Calculated properties

| Formula | Case | Method | Remark | Log10 of the uptake rate on Ru(0001) over that on HfO2 (150 °C) | Log10 of the uptake rate on Ru(0001) over that on HfO2 (250 °C) |
|---|---|---|---|---|---|
| Ru(0001) (clean) vs. a-HfO2 (6.7 OH nm⁻²) | initial uptake of tricarbonyl(trimethylenemethane)ruthenium after the inhibitor acetylacetone (enol) (100 Pa; a full layer wherever it stays), precursor pressure of 10 Pa | transition-state theory on rev-vdW-DF2//r²SCAN+rVV10 (no better than guessing on published processes) | this method missed its lab check on sticking probabilities; first steps on ideal surfaces, not a film's selectivity; one patch of a glass that a learned potential made; this approach missed its lab check on selectivity; uptake on Ru(0001) is rough | 16.2 | 13.0 |